DFT results

## breaking of the Al-O bond in a cluster model of Al2O3, Al(OH)2(H2O)-OAl(OH)2(H2O), on reaction with H2PO4⁻ in the aqueous phase, plus 3 explicit H2O, etchant conc. 1 M, route beginning with attachment of the incoming group to the metal
ωB97M-V/C-PCM//B3LYP-D4 results
remark: this method missed its lab check; includes the metal's uptake of water; the metal may hold too few waters; forms with a further bridge, which can be much lower, were left out
Gibbs energy of the reactant complex relative to the separated reactants (25 °C): -26.0 kJ/mol
Gibbs energy of the first transition state relative to the separated reactants (Al-O forms, 25 °C): -23.9 kJ/mol
Gibbs energy of the intermediate relative to the separated reactants (with the bond whole and a new group other than water on the metal, 25 °C): -67.1 kJ/mol
Gibbs energy of the second transition state relative to the separated reactants (Al-O breaks, 25 °C): -26.8 kJ/mol
Gibbs energy of the product complex relative to the separated reactants (25 °C): -47.8 kJ/mol

## OH⁻-mediated Si–O bond breaking with N(CH3)4⁺ participation in the SiO2 model compound Si(OH)F2-OSiH3 in water, 3 additional explicit water molecules, 1 M preassociated etchant, associative pathway
LC-ωPBE-D3(BJ)/SMD//B3LYP-D4 results
remark: this method missed its lab check
Gibbs energy of the reactant complex relative to the separated reactants (25 °C): -41.9 kJ/mol
Gibbs energy of the first transition state relative to the separated reactants (Si-O forms and 2 H transfers, 25 °C): 17.4 kJ/mol
Gibbs energy of the intermediate relative to the separated reactants (adduct, 25 °C): -56.8 kJ/mol
Gibbs energy of the second transition state relative to the separated reactants (Si-O breaks, 25 °C): 3.9 kJ/mol
Gibbs energy of the product complex relative to the separated reactants (25 °C): -34.6 kJ/mol

## aqueous-phase reaction of H2O with SiH2(OH)-SiH2F (Si cluster model) that breaks the Si-Si bond, in neat water with 3 additional explicit waters, associative route
LC-ωPBE-D3(BJ)/SMD//B3LYP-D4 results
remark: this method missed its lab check
Gibbs energy of the reactant complex relative to the separated reactants (25 °C): 15.0 kJ/mol
Gibbs energy of the first transition state relative to the separated reactants (Si-O forms and 2 H transfers, 25 °C): 75.3 kJ/mol
Gibbs energy of the intermediate relative to the separated reactants (adduct, 25 °C): 71.3 kJ/mol
Gibbs energy of the second transition state relative to the separated reactants (Si-Si breaks and 2 H transfers, 25 °C): 116.5 kJ/mol
Gibbs energy of the product complex relative to the separated reactants (25 °C): -93.1 kJ/mol

## aqueous-phase reaction in which the HO2⁻ anion oxidizes the Si-H bond of a SiH(SiH3)2-H cluster used to model silicon, 3 additional explicit water molecules, 1 M etchant, stepwise oxidation
DLPNO-CCSD(T)/CBS//B3LYP-D4 plus ωB97M-V/SMD solvation results
remark: this method missed its lab check
Gibbs energy of the reactant complex relative to the separated reactants (25 °C): 30.3 kJ/mol
Gibbs energy of the first transition state relative to the separated reactants (Si-O forms, 25 °C): 35.0 kJ/mol
Gibbs energy of the intermediate relative to the separated reactants (adduct, 25 °C): 24.7 kJ/mol
Gibbs energy of the second transition state relative to the separated reactants (H-O forms, Si-H breaks, O-O breaks and H transfer, 25 °C): 71.0 kJ/mol
Gibbs energy of the product complex relative to the separated reactants (25 °C): -423.3 kJ/mol

## oxidation of the Ge–Si bond in the SiGe cluster model GeH2(OH)-SiH3 by HO2⁻ in water, 3 additional explicit water molecules, 1 M etchant, stepwise oxidation
ωB97M-V/C-PCM//B3LYP-D4 results
remark: this method missed its lab check
Gibbs energy of the reactant complex relative to the separated reactants (25 °C): 5.4 kJ/mol
Gibbs energy of the first transition state relative to the separated reactants (Si-O forms and H transfer, 25 °C): 22.4 kJ/mol
Gibbs energy of the intermediate relative to the separated reactants (with the bond whole, 25 °C): -2.8 kJ/mol
Gibbs energy of the second transition state relative to the separated reactants (Ge-O forms, Ge-Si breaks and O-O breaks, 25 °C): 19.8 kJ/mol
Gibbs energy of the product complex relative to the separated reactants (25 °C): -459.9 kJ/mol

## Si–O bond cleavage in Si(OSiH3)2(OH)-OSiH3 (SiO2 cluster model) by HF with acetic acid in aqueous solution, 3 additional explicit water molecules, 1 M preassociated etchant, associative pathway
ωB97M-V/C-PCM//B3LYP-D4 results
remark: this method missed its lab check
Gibbs energy of the reactant complex relative to the separated reactants (25 °C): 33.0 kJ/mol
Gibbs energy of the first transition state relative to the separated reactants (Si-F forms and H transfer, 25 °C): 59.7 kJ/mol
Gibbs energy of the first intermediate relative to the separated reactants (adduct, 25 °C): 48.6 kJ/mol
Gibbs energy of the second intermediate relative to the separated reactants (adduct, 25 °C): 49.2 kJ/mol
Gibbs energy of the product complex relative to the separated reactants (25 °C): 24.3 kJ/mol

## Ga-N bond breaking by H2O, with assistance from NH3, in the water-solvated Ga(OH)2(H2O)-NHGa(OH)2(H2O) cluster model of GaN, 3 extra explicit H2O, [etchant] = 1 M, hydrolysis pathway
PBE0-D3(BJ)/SMD//B3LYP-D4 results
remark: this method missed its lab check; includes the metal's uptake of water; the metal may hold too few waters; forms with a further bridge, which can be much lower, were left out
Gibbs energy of the reactant complex relative to the separated reactants (25 °C): -33.1 kJ/mol
Gibbs energy of the transition state relative to the separated reactants (Ga-N breaks, 25 °C): 34.4 kJ/mol
Gibbs energy of the product complex relative to the separated reactants (25 °C): -41.6 kJ/mol

## aqueous cleavage of the Si-N bond of Si(OH)3-NH2 (a cluster model of silicon nitride) by water (helped by acetic acid), extra explicit waters: 3, etchant: 1 M, mechanism: associative
LC-ωPBE-D3(BJ)/SMD//B3LYP-D4 results
remark: this method missed its lab check
Gibbs energy of the reactant complex relative to the separated reactants (25 °C): 2.3 kJ/mol
Gibbs energy of the first transition state relative to the separated reactants (Si-O forms and H transfer, 25 °C): 18.6 kJ/mol
Gibbs energy of the intermediate relative to the separated reactants (adduct, 25 °C): -12.0 kJ/mol
Gibbs energy of the second transition state relative to the separated reactants (Si-N breaks, 25 °C): 4.1 kJ/mol
Gibbs energy of the product complex relative to the separated reactants (25 °C): -56.1 kJ/mol

## H3O⁺-assisted Si–O bond cleavage by HF in the low-k organosilicate cluster model Si(OSiH3)2(CH3)-OSiH3 in aqueous solution, explicit solvation by 3 extra waters, 1 molar etchant in preassociated form, direct channel, not via an adduct
PBE0-D3(BJ)/SMD//B3LYP-D4 results
remark: this method missed its lab check
Gibbs energy of the reactant complex relative to the separated reactants (25 °C): 27.7 kJ/mol
Gibbs energy of the transition state relative to the separated reactants (Si-F forms, Si-O breaks and 3 H transfers, 25 °C): 90.1 kJ/mol
Gibbs energy of the product complex relative to the separated reactants (25 °C): 24.2 kJ/mol

## Si-Ge bond breaking by HF(aq) in SiGe modeled as a Si(GeH3)(OH)2-GeH3 cluster, extra explicit waters: 3, etchant: 1 M, mechanism: associative
ωB97M-V/C-PCM//B3LYP-D4 results
remark: this method missed its lab check
Gibbs energy of the reactant complex relative to the separated reactants (25 °C): 23.5 kJ/mol
Gibbs energy of the first transition state relative to the separated reactants (Si-F forms and 2 H transfers, 25 °C): 61.8 kJ/mol
Gibbs energy of the first intermediate relative to the separated reactants (adduct, 25 °C): 52.4 kJ/mol
Gibbs energy of the second intermediate relative to the separated reactants (with the bond broken and a new group on the center, 25 °C): 41.3 kJ/mol
Gibbs energy of the product complex relative to the separated reactants (25 °C): -95.5 kJ/mol

## the aqueous cleavage of the Si-H bond of Si(OSiH3)3-H (a cluster model of silicon's native oxide) by water, 3 further explicit waters, in pure water, associative path
DLPNO-CCSD(T)/CBS//B3LYP-D4 plus ωB97M-V/SMD solvation results
remark: this method missed its lab check
Gibbs energy of the reactant complex relative to the separated reactants (25 °C): 31.5 kJ/mol
Gibbs energy of the first transition state relative to the separated reactants (Si-O forms and 2 H transfers, 25 °C): 107.2 kJ/mol
Gibbs energy of the intermediate relative to the separated reactants (adduct, 25 °C): 91.4 kJ/mol
Gibbs energy of the second transition state relative to the separated reactants (Si-H breaks and H transfer, 25 °C): 124.2 kJ/mol
Gibbs energy of the product complex relative to the separated reactants (25 °C): -63.3 kJ/mol

## aqueous cleavage of the Si-O bond of Si((CH2)3NH2)(OH)2-OSiH3 (a cluster model of a low-k film or a silane's monolayer) by F⁻, extra explicit waters: 3, etchant: 1 M, mechanism: associative
r2SCAN-D4/SMD//B3LYP-D4 results
remark: this method missed its lab check
Gibbs energy of the reactant complex relative to the separated reactants (25 °C): 12.6 kJ/mol
Gibbs energy of the first transition state relative to the separated reactants (Si-F forms, 25 °C): 54.9 kJ/mol
Gibbs energy of the intermediate relative to the separated reactants (adduct, 25 °C): 48.1 kJ/mol
Gibbs energy of the second transition state relative to the separated reactants (Si-O breaks, 25 °C): 67.5 kJ/mol
Gibbs energy of the product complex relative to the separated reactants (25 °C): 24.7 kJ/mol

## HF-assisted water attack on SiH(SiH3)2–Cl (molecular model of halogen-etched silicon) with Si–Cl bond rupture in aqueous solution, extra explicit waters: 3, etchant: 1 M, mechanism: associative
DLPNO-CCSD(T)/CBS//B3LYP-D4 plus ωB97M-V/SMD solvation results
remark: this method missed its lab check
Gibbs energy of the reactant complex relative to the separated reactants (25 °C): 37.1 kJ/mol
Gibbs energy of the intermediate relative to the separated reactants (adduct, 25 °C): 38.9 kJ/mol
Gibbs energy of the second transition state relative to the separated reactants (Si-Cl breaks and 3 H transfers, 25 °C): 48.9 kJ/mol
Gibbs energy of the product complex relative to the separated reactants (25 °C): 28.8 kJ/mol

## Si-Ge bond breaking by HF(aq) in SiGe modeled as a Si(GeH3)2F-GeH3 cluster, extra explicit waters: 3, etchant: 1 M, mechanism: associative
ωB97M-V/C-PCM//B3LYP-D4 results
remark: this method missed its lab check
Gibbs energy of the reactant complex relative to the separated reactants (25 °C): 32.6 kJ/mol
Gibbs energy of the first transition state relative to the separated reactants (Si-F forms and 2 H transfers, 25 °C): 46.9 kJ/mol
Gibbs energy of the intermediate relative to the separated reactants (adduct, 25 °C): 43.4 kJ/mol
Gibbs energy of the second transition state relative to the separated reactants (Si-Ge breaks and H transfer, 25 °C): 92.3 kJ/mol
Gibbs energy of the product complex relative to the separated reactants (25 °C): -57.0 kJ/mol

## bond-breaking attack by aqueous F⁻ on the Si–O bond of the Zr-silicate model cluster Si(OH)3–OZr(OH)3, extra explicit waters: 3, etchant: 1 M, mechanism: associative
ωB97M-V/SMD//B3LYP-D4 results
remark: this method missed its lab check; includes the metal's uptake of water; the metal may hold too few waters; forms with a further bridge, which can be much lower, were left out
Gibbs energy of the reactant complex relative to the separated reactants (25 °C): -42.7 kJ/mol
Gibbs energy of the first transition state relative to the separated reactants (Si-F forms, 25 °C): 25.3 kJ/mol
Gibbs energy of the intermediate relative to the separated reactants (adduct, 25 °C): -10.0 kJ/mol
Gibbs energy of the second transition state relative to the separated reactants (Si-O breaks, 25 °C): 12.2 kJ/mol
Gibbs energy of the product complex relative to the separated reactants (25 °C): -9.5 kJ/mol

## Si-O bond breaking by HF(aq) in SiO2 modeled as a Si(OH)F2-OSiH3 cluster, extra explicit waters: 3, etchant: 1 M, mechanism: associative
DLPNO-CCSD(T)/CBS//B3LYP-D4 plus ωB97M-V/SMD solvation results
remark: this method missed its lab check
Gibbs energy of the reactant complex relative to the separated reactants (25 °C): 24.6 kJ/mol
Gibbs energy of the first transition state relative to the separated reactants (Si-F forms and 2 H transfers, 25 °C): 46.0 kJ/mol
Gibbs energy of the first intermediate relative to the separated reactants (adduct, 25 °C): 20.9 kJ/mol
Gibbs energy of the second intermediate relative to the separated reactants (adduct, 25 °C): 32.2 kJ/mol
Gibbs energy of the third transition state relative to the separated reactants (Si-O breaks, 25 °C): 30.9 kJ/mol
Gibbs energy of the product complex relative to the separated reactants (25 °C): 32.3 kJ/mol

## aqueous cleavage of the Al-F bond of [AlF(H2O)4-F]⁺ by F⁻, plus 3 explicit H2O, etchant conc. 1 M, route beginning with attachment of the incoming group to the metal
r2SCAN-D4/SMD//B3LYP-D4 results
remark: this method missed its lab check
Gibbs energy of the reactant complex relative to the separated reactants (25 °C): -27.7 kJ/mol
Gibbs energy of the first transition state relative to the separated reactants (Al-F forms, 25 °C): 11.4 kJ/mol
Gibbs energy of the intermediate relative to the separated reactants (with the bond whole and a new group other than water on the metal, 25 °C): -46.4 kJ/mol
Gibbs energy of the second transition state relative to the separated reactants (Al-F breaks, 25 °C): 11.7 kJ/mol
Gibbs energy of the product complex relative to the separated reactants (25 °C): -28.1 kJ/mol

## rupture of the Si–O bond of Si(OH)3-OSiH3 (a molecular model of SiO2) on water attack assisted by 1,2-diaminoethane in aqueous medium, extra explicit waters: 3, etchant: 1 M, mechanism: associative
ωB97M-V/SMD//B3LYP-D4 results
remark: this method missed its lab check
Gibbs energy of the reactant complex relative to the separated reactants (25 °C): 0.1 kJ/mol
Gibbs energy of the first transition state relative to the separated reactants (Si-O forms and 2 H transfers, 25 °C): 46.6 kJ/mol
Gibbs energy of the intermediate relative to the separated reactants (adduct, 25 °C): 27.4 kJ/mol
Gibbs energy of the second transition state relative to the separated reactants (Si-O breaks, 25 °C): 48.8 kJ/mol
Gibbs energy of the product complex relative to the separated reactants (25 °C): 11.6 kJ/mol

## Ge-Si bond breaking by HF(aq) in SiGe modeled as a GeHF2-SiH3 cluster, extra explicit H2O: 3, etchant: 1 mol/L, pathway: direct, no adduct
LC-ωPBE-D3(BJ)/SMD//B3LYP-D4 results
remark: this method missed its lab check
Gibbs energy of the reactant complex relative to the separated reactants (25 °C): 22.4 kJ/mol
Gibbs energy of the transition state relative to the separated reactants (Ge-F forms, Ge-Si breaks and 3 H transfers, 25 °C): 188.6 kJ/mol
Gibbs energy of the product complex relative to the separated reactants (25 °C): 4.9 kJ/mol

## the aqueous cleavage of the P-O bond of [PH(O)(OH)-OPH(O)2]⁻ by water, 3 further explicit waters, in pure water, direct path with no adduct
DLPNO-CCSD(T)/CBS//B3LYP-D4 plus ωB97M-V/SMD solvation results
remark: this method missed its lab check
Gibbs energy of the reactant complex relative to the separated reactants (25 °C): 3.5 kJ/mol
Gibbs energy of the transition state relative to the separated reactants (P-O forms, P-O breaks and H transfer, 25 °C): 100.1 kJ/mol
Gibbs energy of the product complex relative to the separated reactants (25 °C): -17.2 kJ/mol

## the aqueous oxidation of the Si-Si bond of SiH-Si at a corner of a ten-atom cage cut from silicon and capped with H, as on a (111) face (a cluster model of silicon) by HO2⁻, 3 further explicit waters, etchant at 1 mol/L, multistep oxidation
ωB97M-V/C-PCM//B3LYP-D4 results
remark: this method missed its lab check
Gibbs energy of the reactant complex relative to the separated reactants (25 °C): 25.4 kJ/mol
Gibbs energy of the first transition state relative to the separated reactants (Si-O forms, 25 °C): 32.8 kJ/mol
Gibbs energy of the intermediate relative to the separated reactants (with the bond whole, 25 °C): 6.5 kJ/mol
Gibbs energy of the second transition state relative to the separated reactants (Si-O forms, Si-Si breaks and O-O breaks, 25 °C): 40.8 kJ/mol
Gibbs energy of the product complex relative to the separated reactants (25 °C): -463.8 kJ/mol

## Si-N bond-breaking reaction in wet etching of silicon nitride by aqueous HF plus H3O⁺ (cluster model SiF3-NH2), 3 additional explicit water molecules, 1 M preassociated etchant, associative pathway
ωB97M-V/SMD//B3LYP-D4 results
remark: this method missed its lab check
Gibbs energy of the reactant complex relative to the separated reactants (25 °C): 33.0 kJ/mol
Gibbs energy of the first transition state relative to the separated reactants (Si-F forms and 2 H transfers, 25 °C): 36.7 kJ/mol
Gibbs energy of the first intermediate relative to the separated reactants (adduct, 25 °C): -55.3 kJ/mol
Gibbs energy of the second transition state relative to the separated reactants (Si-O forms, 25 °C): -52.8 kJ/mol
Gibbs energy of the second intermediate relative to the separated reactants (adduct, 25 °C): -71.9 kJ/mol
Gibbs energy of the third transition state relative to the separated reactants (Si-N breaks and 2 H transfers, 25 °C): 1.1 kJ/mol

## aqueous cleavage of the Si-O bond of Si(OSiH3)F2-OSiH3 (a cluster model of SiO2) by water (helped by acetic acid), extra explicit waters: 3, etchant: 1 M, mechanism: associative
ωB97M-V/SMD//B3LYP-D4 results
remark: this method missed its lab check
Gibbs energy of the reactant complex relative to the separated reactants (25 °C): 28.1 kJ/mol
Gibbs energy of the first transition state relative to the separated reactants (Si-O forms, 25 °C): 40.8 kJ/mol
Gibbs energy of the first intermediate relative to the separated reactants (adduct, 25 °C): 24.0 kJ/mol
Gibbs energy of the second transition state relative to the separated reactants (2 H transfers, 25 °C): 46.5 kJ/mol
Gibbs energy of the second intermediate relative to the separated reactants (adduct, 25 °C): 29.4 kJ/mol
Gibbs energy of the third transition state relative to the separated reactants (H transfer, 25 °C): 42.3 kJ/mol

## the aqueous cleavage of the Si-Ge bond of SiH3-GeH3 (a cluster model of SiGe) by F⁻, 3 further explicit waters, etchant at 1 mol/L, associative path
ωB97M-V/SMD//B3LYP-D4 results
remark: this method missed its lab check
Gibbs energy of the reactant complex relative to the separated reactants (25 °C): 35.8 kJ/mol
Gibbs energy of the first transition state relative to the separated reactants (Si-F forms, 25 °C): 54.2 kJ/mol
Gibbs energy of the first intermediate relative to the separated reactants (adduct, 25 °C): 44.5 kJ/mol
Gibbs energy of the second intermediate relative to the separated reactants (with the bond broken and a new group on the center, 25 °C): 59.5 kJ/mol
Gibbs energy of the third intermediate relative to the separated reactants (with the bond broken and a new group on the center, 25 °C): 56.4 kJ/mol
Gibbs energy of the fourth transition state relative to the separated reactants (H transfer, 25 °C): 71.6 kJ/mol

## wet chemical oxidation of the Ga-As bond in GaAs (cluster model GaCl2(H2O)-AsH2) by aqueous H2O2, 3 additional explicit water molecules, 1 M etchant, stepwise oxidation
ωB97M-V/C-PCM//B3LYP-D4 results
remark: this method missed its lab check; includes the metal's uptake of water; the metal may hold too few waters
Gibbs energy of the reactant complex relative to the separated reactants (25 °C): 12.1 kJ/mol
Gibbs energy of the intermediate relative to the separated reactants (with the bond whole and no new group other than water on the metal after the oxidant has split, 25 °C): -243.2 kJ/mol
Gibbs energy of the product complex relative to the separated reactants (25 °C): -305.5 kJ/mol

## breaking of the In-N bond in a cluster model of InN, In(OH)2(H2O)-NHIn(OH)2(H2O), on reaction with HF2⁻ in the aqueous phase, plus 3 explicit H2O, etchant conc. 1 M, route beginning with attachment of the incoming group to the metal
PBE0-D3(BJ)/SMD//B3LYP-D4 results
remark: this method missed its lab check; includes the metal's uptake of water; the metal may hold too few waters; forms with a further bridge, which can be much lower, were left out
Gibbs energy of the reactant complex relative to the separated reactants (25 °C): -30.1 kJ/mol
Gibbs energy of the first transition state relative to the separated reactants (In-F forms, 25 °C): -5.6 kJ/mol
Gibbs energy of the first intermediate relative to the separated reactants (with the bond whole and a new group other than water on the metal, 25 °C): -44.8 kJ/mol
Gibbs energy of the second transition state relative to the separated reactants (In-F forms, 25 °C): -3.2 kJ/mol
Gibbs energy of the second intermediate relative to the separated reactants (with the bond whole and a new group other than water on the metal, 25 °C): -53.4 kJ/mol
Gibbs energy of the third transition state relative to the separated reactants (In-N breaks, 25 °C): 17.2 kJ/mol

## aqueous-phase rupture of the Zr–N linkage in Zr(OH)3-NH2, a molecular model of surface-oxidised zirconium nitride, by HF together with H3O⁺, via initial addition of the incoming ligand to the metal, 1 M etchant as a preformed complex, 3 added explicit waters
LC-ωPBE-D3(BJ)/SMD//B3LYP-D4 results
remark: this method missed its lab check; includes the metal's uptake of water; the metal may hold too few waters
Gibbs energy of the reactant complex relative to the separated reactants (25 °C): -158.9 kJ/mol
Gibbs energy of the first transition state relative to the separated reactants (Zr-F forms, 25 °C): -110.5 kJ/mol
Gibbs energy of the intermediate relative to the separated reactants (with the bond whole and a new group other than water on the metal, 25 °C): -182.5 kJ/mol
Gibbs energy of the second transition state relative to the separated reactants (Zr-N breaks, 25 °C): -137.9 kJ/mol
Gibbs energy of the product complex relative to the separated reactants (25 °C): -192.7 kJ/mol

## Ge–F cleavage reaction of Ge(OH)3-F with OH⁻ in water, extra explicit waters: 3, etchant: 1 M, mechanism: associative
DLPNO-CCSD(T)/CBS//B3LYP-D4 plus ωB97M-V/SMD solvation results
remark: this method missed its lab check
Gibbs energy of the reactant complex relative to the separated reactants (25 °C): -22.4 kJ/mol
Gibbs energy of the first transition state relative to the separated reactants (Ge-O forms and 2 H transfers, 25 °C): 11.6 kJ/mol
Gibbs energy of the intermediate relative to the separated reactants (adduct, 25 °C): -44.2 kJ/mol
Gibbs energy of the second transition state relative to the separated reactants (Ge-F breaks, 25 °C): -28.8 kJ/mol
Gibbs energy of the product complex relative to the separated reactants (25 °C): -47.4 kJ/mol

## aqueous cleavage of the Si-Si bond of SiH-Si under the dimer of a nine-atom cage cut from Si(100) and capped with H (a cluster model of silicon) by HF, extra explicit H2O: 3, etchant: 1 mol/L, pathway: direct, no adduct
ωB97M-V/SMD//B3LYP-D4 results
remark: this method missed its lab check
Gibbs energy of the reactant complex relative to the separated reactants (25 °C): 27.4 kJ/mol
Gibbs energy of the intermediate relative to the separated reactants (with the bond broken and a new group on the center, 25 °C): 106.3 kJ/mol
Gibbs energy of the second transition state relative to the separated reactants (2 H transfers, 25 °C): 110.6 kJ/mol
Gibbs energy of the product complex relative to the separated reactants (25 °C): -41.2 kJ/mol

## acidic hydrolysis of the SiC or SiCO cluster model Si(OH)3-CH(SiH3)2 at its Si–C bond by H3O⁺ in the aqueous phase, with 3 extra water molecules treated explicitly, 1 mol L⁻¹ etchant, via a dissociative pathway
PBE0-D3(BJ)/SMD//B3LYP-D4 results
remark: this method missed its lab check; probably too high, as the hydronium must stay beside the bond
Gibbs energy of the reactant complex relative to the separated reactants (25 °C): 21.6 kJ/mol
Gibbs energy of the first transition state relative to the separated reactants (H transfer, 25 °C): 167.4 kJ/mol
Gibbs energy of the first intermediate relative to the separated reactants (with the bond whole, 25 °C): 149.6 kJ/mol
Gibbs energy of the second transition state relative to the separated reactants (Si-C breaks, 25 °C): 158.2 kJ/mol
Gibbs energy of the second intermediate relative to the separated reactants (with the bond broken and nothing in its place, 25 °C): 118.0 kJ/mol
Gibbs energy of the product complex relative to the separated reactants (25 °C): -40.6 kJ/mol

## the aqueous oxidation of the Ga-As bond of Ga(OH)2(H2O)-AsH2 (a cluster model of GaAs) by Cl2, 3 further explicit waters, etchant at 1 mol/L
PBE0-D3(BJ)/SMD//B3LYP-D4 results
remark: this method missed its lab check; includes the metal's uptake of water; the metal may hold too few waters
Gibbs energy of the reactant complex relative to the separated reactants (25 °C): -2.6 kJ/mol
Gibbs energy of the product complex relative to the separated reactants (25 °C): -294.2 kJ/mol

## aqueous cleavage of the Si-C bond of Si(OH)3-CH2SiH3 (a cluster model of SiC or SiCO) by water (helped by NH3), extra explicit waters: 3, etchant: 1 M, mechanism: associative
r2SCAN-D4/SMD//B3LYP-D4 results
remark: this method missed its lab check
Gibbs energy of the reactant complex relative to the separated reactants (25 °C): 4.0 kJ/mol
Gibbs energy of the first transition state relative to the separated reactants (Si-O forms and H transfer, 25 °C): 56.4 kJ/mol
Gibbs energy of the intermediate relative to the separated reactants (adduct, 25 °C): 52.9 kJ/mol
Gibbs energy of the second transition state relative to the separated reactants (Si-C breaks and H transfer, 25 °C): 126.2 kJ/mol
Gibbs energy of the product complex relative to the separated reactants (25 °C): -77.2 kJ/mol